Crystal & Space group & Case & Functional & Result \\
\hline
NaBa2RuO6 & No. 225 & - & r2SCAN & cell length a 8.248 Å; crystallographic density D_x 5.857 g/cm³; average nearest-neighbour interatomic distance 2.123 Å; minimum distance between any two atoms 1.878 Å \\
VSiC2 & P3m1 & Bi substituting for Si (site 2 of 3), 1 in 12 & r2SCAN & cell length a 3.140 Å; c-axis length 15.71 Å; mean dopant-site bond length (CN = 4) 2.311 Å; relative variation of the volume per atom 2.561 % \\